Simulation summary

Task: estimate the r²SCAN+rVV10 result for a surface Rh atom (bonded to 9 Rh, and to Br of the adsorbate; 0.1 Å above the adsorbate-free surface's top heavy atom) beside intact adsorbed HBr on bare Rh(111) (coverage 1.01 per nm²) (remark: at best metastable, as a reacted form is lower).
Answer: interatomic distance between bonded Rh atoms 2.70 Å and distance from surface Rh to the bonded Br atom of the adsorbate 2.57 Å